Simulation summary

- CdSbS2Cl in Pnma: a photodiode's simulation (drift-diffusion, with HSE06's gap and carriers and r2SCAN+rVV10's spectrum) bandwidth-efficiency product 0.00 GHz
- Cd5SeS4 in R3m: a photodiode's simulation (drift-diffusion, with HSE06's gap and carriers and r2SCAN+rVV10's spectrum) bandwidth-efficiency product 0.00 GHz, quantum efficiency at 850 nm 0.00 %
- monazite-type CaSO4: a photodiode's simulation (drift-diffusion, with HSE06's gap and AMSET on r2SCAN's bands) bandwidth-efficiency product 0.00 GHz, quantum efficiency at 193 nm 0.00 %
- BaY2Si2O7F2 in P-1, #2: a photodiode's simulation (drift-diffusion, with HSE06's gap and AMSET on r2SCAN's bands) bandwidth-efficiency product 0.00 GHz, quantum efficiency at 193 nm 0.00 %
- BaSiO3 in P212121: a photodiode's simulation (drift-diffusion, with HSE06's gap and AMSET on r2SCAN's bands) bandwidth-efficiency product 0.00 GHz, quantum efficiency at 266 nm 0.00 %
- Mg4ZnO5 in C2/m, #12: a photodiode's simulation (drift-diffusion, with HSE06's gap and AMSET on r2SCAN's bands) bandwidth-efficiency product 0.00 GHz, quantum efficiency at 470 nm 0.00 %
- Tl2CeCu2S4 in C2/m: a photodiode's simulation (drift-diffusion, with HSE06's gap and carriers and r2SCAN's spectrum) bandwidth-efficiency product 0.00 GHz, quantum efficiency at 850 nm 0.00 %
- Na2GeS3 in P-1, #2: a photodiode's simulation (drift-diffusion, with HSE06's gap and AMSET on r2SCAN's bands) bandwidth-efficiency product 0.00 GHz, quantum efficiency at 355 nm 0.00 %
- KSc(SO4)2 in C2/m, #12: a photodiode's simulation (drift-diffusion, with HSE06's gap and AMSET on r2SCAN's bands) bandwidth-efficiency product 0.00 GHz, quantum efficiency at 193 nm 0.00 %
- pyrite-type SnO2: a photodiode's simulation (drift-diffusion, with HSE06's gap and AMSET on r2SCAN's bands) bandwidth-efficiency product 0.00 GHz
- Li2C2 in Immm, #71: a photodiode's simulation (drift-diffusion, with HSE06's gap and AMSET on r2SCAN's bands) bandwidth-efficiency product 0.00 GHz, quantum efficiency at 670 nm 0.00 %
- Na2ZnSiO4 in Pc, #7: a photodiode's simulation (drift-diffusion, with HSE06's gap and AMSET on r2SCAN's bands) bandwidth-efficiency product 0.00 GHz
- K2Cd3Te4 in Pnma: a photodiode's simulation (drift-diffusion, with HSE06's gap and AMSET on r2SCAN's bands) bandwidth-efficiency product 0.00 GHz, quantum efficiency at 670 nm 0.00 %
- Ac3AlS6 in Cmc21, #36: a photodiode's simulation (drift-diffusion, with HSE06's gap and AMSET on r2SCAN's bands) bandwidth-efficiency product 0.00 GHz
- alpha-Al4SiC4: a photodiode's simulation (drift-diffusion, with HSE06's gap and carriers and r2SCAN+rVV10's spectrum) bandwidth-efficiency product 0.00 GHz, quantum efficiency at 850 nm 0.00 %
- KIrS2 in R-3m, #166: a photodiode's simulation (drift-diffusion, with HSE06's gap and carriers and r2SCAN+rVV10's spectrum) bandwidth-efficiency product 0.00 GHz, quantum efficiency at 850 nm 0.00 %
- NaGaSi2O6 clinopyroxene: a photodiode's simulation (drift-diffusion, with HSE06's gap and AMSET on r2SCAN's bands) bandwidth-efficiency product 0.00 GHz, quantum efficiency at 193 nm 0.00 %
- Ir2S3 in Pbcn, #60: a photodiode's simulation (drift-diffusion, with HSE06's gap and carriers and r2SCAN+rVV10's spectrum) bandwidth-efficiency product 0.00 GHz, quantum efficiency at 940 nm 0.00 %
- GeSeS in P21/c: a photodiode's simulation (drift-diffusion, with HSE06's gap and carriers and r2SCAN+rVV10's spectrum) bandwidth-efficiency product 0.00 GHz, quantum efficiency at 980 nm 0.00 %
- ZrSi2O6 in C2/c, #15: a photodiode's simulation (drift-diffusion, with HSE06's gap and AMSET on r2SCAN's bands) bandwidth-efficiency product 0.00 GHz, quantum efficiency at 248 nm 0.00 %
- LaGaTe2 in P21/m, #11: a photodiode's simulation (drift-diffusion, with HSE06's gap and carriers and r2SCAN+rVV10's spectrum) bandwidth-efficiency product 0.00 GHz, quantum efficiency at 940 nm 0.00 %
- HfGeO4 in I41/a: a photodiode's simulation (drift-diffusion, with HSE06's gap and carriers and r2SCAN+rVV10's spectrum) bandwidth-efficiency product 0.00 GHz, quantum efficiency at 980 nm 0.00 %
- CdBeSe2 in Pna21, #33: a photodiode's simulation (drift-diffusion, with HSE06's gap and AMSET on r2SCAN's bands) bandwidth-efficiency product 0.00 GHz, quantum efficiency at 470 nm 0.00 %
- Zn3MoN4 in Pmn21, #31: a photodiode's simulation (drift-diffusion, with HSE06's gap and AMSET on r2SCAN's bands) bandwidth-efficiency product 0.00 GHz, quantum efficiency at 670 nm 0.00 %
- SrGa4O7 in C2/c, #15: a photodiode's simulation (drift-diffusion, with HSE06's gap and AMSET on r2SCAN's bands) bandwidth-efficiency product 0.00 GHz, quantum efficiency at 355 nm 0.00 %
- PtTeCl2 in P-1: a photodiode's simulation (drift-diffusion, with HSE06's gap and carriers and r2SCAN+rVV10's spectrum) bandwidth-efficiency product 0.00 GHz
- Tl2CeAg2S4 in C2/m, #12: a photodiode's simulation (drift-diffusion, with HSE06's gap and carriers and r2SCAN's spectrum) bandwidth-efficiency product 0.00 GHz, quantum efficiency at 850 nm 0.00 %
- MoTeSe in P63mc, #186: a photodiode's simulation (drift-diffusion, with HSE06's gap and carriers and r2SCAN+rVV10's spectrum) bandwidth-efficiency product 0.00 GHz, quantum efficiency at 850 nm 0.00 %